Computed values

crystal	space group	case	functional	remark	result
CuGe₂As₃	Cc, No. 9	-	PET-OMAD-S (machine-learned potential)	without LO-TO splitting	highest optical phonon frequency at Γ 271 cm-1
Sc₈SnSb₅	I4̄, No. 82	Sn_Sb× defect (site 2 of 2), relative to the pure elements, supercell of 28 atoms	r2SCAN	-	defect formation enthalpy ΔHf 0.7 eV
La₂CoNiO₆ (112̄0) surface	R3̄, No. 148	d_slab = 5.4 Å	PBEsol+DMFT	-	largest paramagnetic-state d-shell local moment at long times 3.095 Bohr magnetons; maximum instantaneous local moment of a d shell 3.232 Bohr magnetons
Ac₂SnAt₂	-	As_Sn defect in a sheet, 1-in-7 replacement	r2SCAN	-	a 4.822 Å; thickness between the outermost atoms 8.054 Å; ⟨dNN⟩ (dopant site, 6-fold coordination) 3.268 Å; per-atom area change ΔA/A0 -1.851 %